First-principles data

| compound | space group | theory | result |
|---|---|---|---|
| AuPd2Sr5 | I4/mcm | DFT-r2SCAN | average Bader volume per Sr atom 24.2 Å3; average Bader volume per Pd atom 38.4 Å3; average Bader volume per Au atom 55.5 Å3 |
| CsCl-type RhZr | - | DFT-r2SCAN | average Bader volume per Zr atom 13.6 Å3; average Bader volume per Rh atom 21.8 Å3 |
| CuNi2Mg3 | Cmmm | DFT-r2SCAN | average Bader volume per Mg atom 5.5 Å3; average Bader volume per Ni atom 23.2 Å3; average Bader volume per Cu atom 22.2 Å3 |
| Bi2BaAs2 | R-3m | r²SCAN+rVV10 | average Bader volume per Ba atom 28.2 Å3; average Bader volume per Bi atom 32.2 Å3; average Bader volume per As atom 32.6 Å3 |
| AlTi4Si7 | I-4m2 | DFT-r2SCAN | average Bader volume per Ti atom 10.0 Å3; average Bader volume per Al atom 8.8 Å3; average Bader volume per Si atom 17.6 Å3 |
| C20H26O16Zn2 | P-1 | r²SCAN+rVV10 | average Bader volume per Zn atom 9.6 Å3; average Bader volume per H atom 4.0 Å3; average Bader volume per C atom 8.4 Å3; average Bader volume per O atom 16.4 Å3 |
| InSr2F7 | P21/c | DFT-r2SCAN | average Bader volume per Sr atom 15.9 Å3; average Bader volume per In atom 10.9 Å3; average Bader volume per F atom 13.8 Å3 |
| ZrP2 (zirconium diphosphide) | Pnma | DFT-r2SCAN | average Bader volume per Zr atom 12.6 Å3; average Bader volume per P atom 18.9 Å3 |
| Re2NS2Cl11 | C2/c | r²SCAN+rVV10 | average Bader volume per Re atom 12.8 Å3; average Bader volume per N atom 16.5 Å3; average Bader volume per S atom 18.2 Å3; average Bader volume per Cl atom 28.4 Å3 |
| Ca2Cu2Ge3 | Cmcm | DFT-r2SCAN | average Bader volume per Ca atom 13.5 Å3; average Bader volume per Cu atom 15.9 Å3; average Bader volume per Ge atom 24.5 Å3 |
| Al7Ga12Zn | R-3 | DFT-r2SCAN | average Bader volume per Zn atom 15.7 Å3; average Bader volume per Ga atom 20.2 Å3; average Bader volume per Al atom 13.8 Å3 |
| Au14ZnIn | P4/mmm | DFT-r2SCAN | average Bader volume per Au atom 18.2 Å3; average Bader volume per Zn atom 11.8 Å3; average Bader volume per In atom 14.6 Å3 |